Simulation summary

r2SCAN+rVV10 predicts that a slab model of the monoclinic ZrO₂ (011) surface (P21/c, free-standing, 8 cation layers) (adsorbate density 1 HCl/38 Å² on each face) (remark: not checked against measurements) has a mean bond length of Cl bound to 1 cation (at the surface) of 2.41 Å, a mean Bader charge of Cl bound to 1 cation (at the surface) of -0.68 e, a mean bond length of O bound to 3 cations (at the surface) of 2.11 Å, a mean Bader charge of O bound to 3 cations (at the surface) of -1.31 e, a mean bond length of OH bound to 2 cations (at the surface) of 2.19 Å and a mean Bader charge of OH bound to 2 cations (at the surface) of -0.68 e.

r2SCAN+rVV10 predicts that a free-standing HfO₂ slab (parent phase: polar orthorhombic Pca21, orientation: (101), cation layers: 8) (polar c axis, coverage of 1 HCl per 36 Å² on each face) (remark: not checked against measurements; it may have no barrier to the lower form; only metastable) has a mean bond length of Cl bound to 1 cation (at the polarization's positive face) of 2.42 Å, a mean Bader charge of Cl bound to 1 cation (at the polarization's positive face) of -0.69 e, a mean bond length of O bound to 3 cations (at the polarization's positive face) of 2.11 Å, a mean Bader charge of O bound to 3 cations (at the polarization's positive face) of -1.30 e, a mean bond length of OH bound to 2 cations (at the polarization's positive face) of 2.16 Å and a mean Bader charge of OH bound to 2 cations (at the polarization's positive face) of -0.69 e.